DFT results

At the LAK on r²SCAN geometries level, an O atom (bonded to 2 Ga and 1 Zn; 3.89 Å from the defect) at an O vacancy (charge 0; the missing O was bonded to 2 Ga and 2 Zn; nearest metals Ga at 1.4 Å, Zn at 1.6 Å, Zn at 2.3 Å, Ga at 2.4 Å and Zn at 3.5 Å) in amorphous InGaZnO4 (remark: such values missed their lab check; a learned potential made the glass) shows a quadrupole coupling C_Q of ¹⁷O of 4.28 MHz.